DFT results

Cu1 Nb3 Pd2 (P4/mmm) by r2SCAN → bulk modulus 195 GPa
Cu1 Mg4 Ni3 (P4/mmm) by r2SCAN → mean atomic volume 14.1 Å3/atom